Calculated properties

Compound, Case, Functional, W-N distance at the transition state (a bond that the reaction forms) [Å], F-Al distance at the transition state (a bond that the reaction forms) [Å], W-F distance at the transition state (a bond that the reaction breaks) [Å], Lower bound on the transition state's imaginary frequency [cm-1]
bare AlN(10-10) surface, "reaction WF6 → WF5* + F* (dissociative adsorption), A = 0.93 nm² per surface cell", r2SCAN+rVV10, 1.85, 1.80, 2.26, 120